Simulation summary

DFT-r2SCAN predicts that Be15PbSi16As32 (I-4, No. 82) has a density of 4.26 g/cc, a decomposition energy ΔE_d (compound minus competing phases) of 42 meV/atom and a cohesion energy of 3.78 eV per atom.

DFT-r2SCAN predicts that ordered Ta0.75Nb0.25C (P-6m2, No. 187) has a density of 12.77 g/cc, a decomposition energy ΔE_d (compound minus competing phases) of 5 meV/atom, a cohesion energy of 8.28 eV per atom and an electronic DOS g(E_F) of 0.17 per eV per atom.

DFT-r2SCAN predicts that MnGe2Se4 (R-3m, No. 166) has a density of 5.44 g/cc, a decomposition energy ΔE_d (compound minus competing phases) of 57 meV/atom, a cohesion energy of 3.43 eV per atom and an electronic DOS g(E_F) of 0.25 per eV per atom.

r2SCAN+U predicts that MgCoAs2O7 (P2_1/c, No. 14) has a density of 4.29 g/cc and a decomposition energy ΔE_d (compound minus competing phases) of 4 meV/atom.

When TaB (Cmcm) is measured, the density is 14.19 g/cm³ (orthorhombic, theoretical density). DFT-r2SCAN predicts that TaB (Cmcm) has a density of 14.19 g/cc, a decomposition energy ΔE_d (compound minus competing phases) of -69 meV/atom, a cohesion energy of 7.91 eV per atom and an electronic DOS g(E_F) of 0.20 per eV per atom.

DFT-r2SCAN gives Fe2Be (I4/mcm, No. 140) a density of 6.55 g/cc, a decomposition energy ΔE_d (compound minus competing phases) of 57 meV/atom, a cohesion energy of 4.44 eV per atom and an electronic DOS g(E_F) of 0.50 per eV per atom.

r2SCAN+rVV10 gives Ba2LaAg5S6 (C2/m, No. 12) a density of 5.78 g/cc, a decomposition energy ΔE_d (compound minus competing phases) of -18 meV/atom and a cohesion energy of 4.34 eV per atom.

r2SCAN+rVV10 predicts that ordered BiTe0.5Se2.5 (Cmcm, No. 63) has a density of 5.85 g/cc, a decomposition energy ΔE_d (compound minus competing phases) of 138 meV/atom, a cohesion energy of 2.78 eV per atom and an electronic DOS g(E_F) of 0.08 per eV per atom.

DFT-r2SCAN predicts that AcVO3 (Pm-3m, No. 221) has a density of 8.71 g/cc, a decomposition energy ΔE_d (compound minus competing phases) of 7 meV/atom, a cohesion energy of 6.63 eV per atom and an electronic DOS g(E_F) of 0.21 per eV per atom.

DFT-r2SCAN gives SrIr2Al9 (I4_1/amd, No. 141) a density of 5.88 g/cc, a decomposition energy ΔE_d (compound minus competing phases) of 22 meV/atom, a cohesion energy of 4.61 eV per atom and an electronic DOS g(E_F) of 0.46 per eV per atom.

DFT-r2SCAN gives Zn4Sn4O11 (P1) a density of 6.87 g/cc, a decomposition energy ΔE_d (compound minus competing phases) of 128 meV/atom and a cohesion energy of 4.20 eV per atom.

Experimentally, LiNiVO4 (spinel, Fd-3m) has a density of 4.328 g/cm³ (X-ray density). r2SCAN+U gives LiNiVO4 (lithium nickel vanadate) (Imma, No. 74) a density of 4.36 g/cc and a decomposition energy ΔE_d (compound minus competing phases) of -8 meV/atom.

r2SCAN+rVV10 gives Sc5CN4 (I4/m) a density of 4.20 g/cc, a decomposition energy ΔE_d (compound minus competing phases) of 100 meV/atom, a cohesion energy of 6.63 eV per atom and an electronic DOS g(E_F) of 0.28 per eV per atom.

r2SCAN+rVV10 predicts that CrP2O7 (P2_1, No. 4) has a density of 3.10 g/cc, a decomposition energy ΔE_d (compound minus competing phases) of 9 meV/atom and a cohesion energy of 5.37 eV per atom.

As measured, Y2Be2SiO7 (P-421m) has a density of 4280 kg/m³. DFT (LDA) predicts that Y2Be2SiO7 (P-421m) has a density of 4.59 g/cc and a decomposition energy ΔE_d (compound minus competing phases) of -22 meV/atom.

DFT-r2SCAN predicts that RbScO2 (R-3m, No. 166) has a density of 4.60 g/cc, a decomposition energy ΔE_d (compound minus competing phases) of -22 meV/atom and a cohesion energy of 5.53 eV per atom.

DFT-r2SCAN predicts that Ga2GeSe (I-42d, No. 122) has a density of 5.08 g/cc, a decomposition energy ΔE_d (compound minus competing phases) of -8 meV/atom and a cohesion energy of 3.37 eV per atom.

DFT-r2SCAN predicts that TiGe4O10 (P-1, No. 2) has a density of 5.79 g/cc, a decomposition energy ΔE_d (compound minus competing phases) of 22 meV/atom and a cohesion energy of 5.34 eV per atom.

DFT-HSE06 predicts that Mg16Cr7N24S (Pm, No. 6) has a density of 3.34 g/cc and a decomposition energy ΔE_d (compound minus competing phases) of 116 meV/atom.

r2SCAN+rVV10 predicts that RbCeTe2 (R-3m, No. 166) has a density of 5.02 g/cc, a decomposition energy ΔE_d (compound minus competing phases) of -128 meV/atom and a cohesion energy of 4.21 eV per atom.

r2SCAN+rVV10 predicts that Mg2Al2Po5 (P-3m1, No. 164) has a density of 6.49 g/cc, a decomposition energy ΔE_d (compound minus competing phases) of 42 meV/atom and a cohesion energy of 3.04 eV per atom.

DFT-r2SCAN gives Ba3Lu4O9 (R3, No. 146) a density of 8.07 g/cc, a decomposition energy ΔE_d (compound minus competing phases) of -12 meV/atom and a cohesion energy of 6.55 eV per atom.

DFT-r2SCAN gives Co3Sn2Si (P1) a density of 8.69 g/cc, a decomposition energy ΔE_d (compound minus competing phases) of 272 meV/atom, a cohesion energy of 4.12 eV per atom and an electronic DOS g(E_F) of 0.31 per eV per atom.

DFT-r2SCAN gives KZnAs (P6_3/mmc, No. 194) a density of 3.79 g/cc, a decomposition energy ΔE_d (compound minus competing phases) of -103 meV/atom and a cohesion energy of 2.34 eV per atom.

When NiSi (B31 (MnP type), Pnma) is measured, the density is 5.86 g/cm³. DFT-r2SCAN gives NiSi (Pmmn) a density of 6.37 g/cc, a decomposition energy ΔE_d (compound minus competing phases) of 61 meV/atom, a cohesion energy of 5.07 eV per atom and an electronic DOS g(E_F) of 0.25 per eV per atom.

DFT-r2SCAN predicts that HfVSi (Pnma, No. 62) has a density of 9.01 g/cc, a decomposition energy ΔE_d (compound minus competing phases) of 21 meV/atom, a cohesion energy of 6.02 eV per atom and an electronic DOS g(E_F) of 0.56 per eV per atom.

DFT-r2SCAN gives Ca2Ag12Ga5 (R-3m) a density of 7.99 g/cc, a decomposition energy ΔE_d (compound minus competing phases) of 67 meV/atom, a cohesion energy of 2.92 eV per atom and an electronic DOS g(E_F) of 0.25 per eV per atom.

DFT-r2SCAN gives Y6B (R-3, No. 148) (no spin) a density of 4.19 g/cc, a cohesion energy of 4.37 eV per atom and an electronic DOS g(E_F) of 1.702 per eV per atom.

DFT-r2SCAN predicts that Ni3AlO6 (P-3m1, No. 164) has a density of 5.07 g/cc, a cohesion energy of 5.04 eV per atom and an electronic DOS g(E_F) of 0.19 per eV per atom.

DFT-r2SCAN gives Zn4B6O13 (I-43m) a density of 4.27 g/cc, a decomposition energy ΔE_d (compound minus competing phases) of -39 meV/atom and a cohesion energy of 5.78 eV per atom.

DFT-r2SCAN gives MnZn13 (C2/m, No. 12) a density of 7.29 g/cc, a cohesion energy of 1.56 eV per atom and an electronic DOS g(E_F) of 0.232 per eV per atom.

r2SCAN+D4 predicts that PtV2S7 (C2/m) has a density of 4.73 g/cc, a decomposition energy ΔE_d (compound minus competing phases) of 124 meV/atom and an electronic DOS g(E_F) of 0.24 per eV per atom.